| formula | space group | theory | ΔHf [eV/atom] |
|---|---|---|---|
| NbPt₂ | I4/mmm | r2SCAN+SOC | -0.72 |